Task: estimate the ωB97M-V//ωB97X-D3(BJ) result for the gas-phase reaction MoCp2 + SiF(OH)(OSiH3)2 → MoH(OSiF(OSiH3)2)Cp2 (second reactant: a molecular model of a silanol beside a fluoride; surface modeled: silica) (remark: not checked against measurements).
Answer: TS enthalpy relative to isolated reactants (triplet surface, T = 298 K) 68.3 kJ/mol